DFT results

With DFT (r2SCAN), we obtain for LuYO2(O2) [Cm] an energy of formation of -3.2 eV/atom. With DFT (r2SCAN), we obtain for Mg3HfIr4 [Im-3m] an energy of formation of -0.7 eV/atom. Calculations on Cd2ZnSe3 [Cmc21] with r2SCAN+rVV10 yield an energy of formation of -0.8 eV/atom. Calculations on tetragonal Pt2AuZn [P4/mmm, #123] with DFT (r2SCAN) yield an energy of formation of -0.3 eV/atom. With DFT (r2SCAN), we obtain for trigonal Sc3Cu2Ga [P-3m1, #164] an energy of formation of -0.4 eV/atom. Calculations on BaCdPF [P4/nmm] with DFT (r2SCAN) yield an energy of formation of -2.0 eV/atom. Calculations on Li5ReO5 [C2/m] with DFT (r2SCAN) yield an energy of formation of -2.0 eV/atom. Calculations on monoclinic GaV3O8 [Cm, #8] with r2SCAN+U yield an energy of formation of -2.3 eV/atom.